formula & space group & method & volume [Å³ per atom] \\
\hline
K2AgOI & P4/mmm & PBEsol & 25.8 \\
RhMoZrHf & P4mm, #99 & PET-OMat-S (machine-learned potential) & 18.0 \\